Simulation summary

At the LDA level, a sheet of HfTaSe4 (P2/m) (1 layer) (remark: doubtful: the k-mesh, or the interpolation on it, may be too coarse) shows a density of states within about 0.2 eV of the Fermi level of 0.386 states/eV per atom.

According to PBE, the (111) surface of Cu (Fm-3m) (22.7 Å film) has a density of states within about 0.2 eV of the Fermi level of 0.314 states/eV per atom.

According to PBE, L11 NiCu has a density of states within about 0.2 eV of the Fermi level of 0.841 states/eV per atom and a mean Fermi velocity of 3.513 10⁵ m/s.

At the PBEsol level, a (001)-oriented film of GaAl4 (parent-cubic {311} orientation, with a thickness of about 12 Å) (remark: doubtful) shows a density of states within about 0.2 eV of the Fermi level of 0.334 states/eV per atom.

At the r2SCAN level, In3NPAs (P3m1) shows a density of states within about 0.2 eV of the Fermi level of 0.093 states/eV per atom.

According to optB88-vdW, a 2D form of TiSnS4 (C2/m, no. 12) (2 monolayers) (remark: doubtful) has a density of states within about 0.2 eV of the Fermi level of 0.194 states/eV per atom.

At the PBE level, a (111)-oriented film of Sn (approximately 8 Å thick, with Ge on the outermost Sn sites) shows a density of states within about 0.2 eV of the Fermi level of 0.355 states/eV per atom.

According to r2SCAN, the (010) surface of PtNiSi2 (Pmc21) (22.9 Å film) has a density of states within about 0.2 eV of the Fermi level of 0.361 states/eV per atom.